pristine cobalt (0001) substrate, surface Co atom (bonded to 9 Co, and to O of the adsorbate; 0.1 Å above the adsorbate-free surface's top heavy atom; one of 3 alike) beside the adsorbed product of the step MoO2Cl2 → MoO2Cl* + Cl*, coverage 1.19 per nm² by PBEsol ΔSCF on r²SCAN+rVV10 geometries (remark: its lab check passed, but had no case like this; its calibration, in a metal, may not carry over; the product may have lower forms; about the mean of a spin-split line) → Co 2p3/2 core-level binding energy (CLBE, Fermi-level reference, aligned to one measured peak) 778.17 eV